{"compound": "B7P4AsSb2", "space_group": "Cm, monoclinic", "system": "neutral vacancy on the B sublattice (site 7 of 7), 42-atom cell", "method": "HSE06", "calculated largest gap near E_F [eV]": 0.474, "calculated occupied-unoccupied gap [eV]": 0.000}
{"compound": "ordered Zn2Sn0.5Ge0.5O4", "space_group": "C2/m, monoclinic", "method": "HSE06", "calculated largest gap near E_F [eV]": 2.977, "calculated occupied-unoccupied gap [eV]": 2.977}